ZnTl2 (I4/mcm)
functional: GGA-PBEsol
DOS within ~0.2 eV of EF: 0.434 states/eV per atom

ordered PbCdS1.5Te0.5 (Pm, no. 6), +4.5% [010] uniaxial strain, lateral dimensions fixed
functional: HISS
computed Eg (direct): 2.397 eV
energy difference ΔE with respect to the unstrained lattice: 10.74 meV per atom
σ_uniaxial (tensile > 0): 2.452 GPa

Sr2PbGeO4 (Pmm2)
functional: GGA-PBEsol
cell volume per atom: 20.0 A^3/atom

MgV2O6 (C2/m, no. 12), biaxially strained by -2.4% in the (010) plane
functional: PBEsol+DMFT
long-time d-shell moment in the paramagnet (maximum over sites): 0.000 Bohr magnetons
largest instantaneous d-shell moment m_inst: 1.462 Bohr magnetons

Pt7Ni2 (P-31m, no. 162), biaxially strained by +1.6% in the (11-20) plane
functional: r²SCAN
remark: without LO-TO splitting
maximum zone-center phonon frequency (no LO-TO splitting): 189 1/cm

ordered AgGaSe0.5S0.5Te (C2, no. 5), biaxially strained by -0.5% in the (001) plane
functional: mBJ
computed band gap: 1.54 eV

ScAl4N5 (I-4m2)
functional: MACE-MPA-0 (machine-learned potential)
lowest zone-centre optic mode frequency (negative when imaginary): 131.6 1/cm

SrCaYAgSe4 (P2/m, no. 10)
functional: r²SCAN+D3(BJ)-ATM
me*: 0.45 m₀